DFT results

1. Sr3Ce2ZrN6 [C2/m]: r²SCAN ΔEf -1.4 eV atom⁻¹